First-principles data

crystal  symmetry  case  method  remark  formation energy [eV]
Ba3Ti2SnO9  Cmm2  neutral Ti vacancy, 30-atom cell, from the pure elements  hybrid DFT (HSE06)  doubtful: it includes the strain energy of another functional's geometry  16.2
ordered PtSe1.6Te0.4  P-3m1  neutral platinum self-interstitial, 45-atom cell, from the pure elements  DFT-LDA  doubtful: it includes the strain energy of another functional's geometry  0.9
Ag3GeS4  I-42m  neutral Ge vacancy, 32-atom cell, from the pure elements  PET-OMAD-S (machine-learned potential)  -  4.0
In2GaBSb4  Pmm2  neutral Ga vacancy, 32-atom cell, from the pure elements  DFT-LDA  doubtful: it includes the strain energy of another functional's geometry  1.9